Computed values

We ran HSE06 hybrid DFT on an O vacancy holding one H in amorphous Sn-Zn oxide (Sn:Zn = 1:2) (n-type limit (E$_F$ at the CBM), references ½O$_2$ and ½H$_2$) (remark: a learned potential made the glass; not checked against measurements) and found that its standard deviation over sites of the formation energy (charge +1) is 0.27 eV. We ran r2SCAN meta-GGA on an O vacancy filled by one H in amorphous In-Sn-Zn oxide, In:Sn:Zn atomic ratio 4:1:1 (n-type limit (E$_F$ at the CBM), references ½O$_2$ and ½H$_2$) (remark: a learned potential made the glass; not checked against measurements) and found that its standard deviation over sites of the formation energy (charge +1) is 0.39 eV. We ran HSE06 (relaxed in HSE06) on an O vacancy in amorphous In-Ga-Sn oxide (In:Ga:Sn = 4:1:1) (Fermi level at the conduction band minimum, against ½O2) (remark: a learned potential made the glass; not checked against measurements; some of its traps are shallow in r2SCAN, and may ionise in a larger cell) and found that its standard deviation over sites of the formation energy (charge 0) is 0.46 eV. When an O vacancy holding one H in amorphous In-W oxide (In:W = 5:1) (n-type limit (E$_F$ at the CBM), references ½O$_2$ and ½H$_2$) is calculated with HSE06 (relaxed in HSE06) (remark: a learned potential made the glass; not checked against measurements; single trapped electrons weren't searched, and may be lower in hybrids), the standard deviation over sites of the formation energy (charge +1) is 0.37 eV.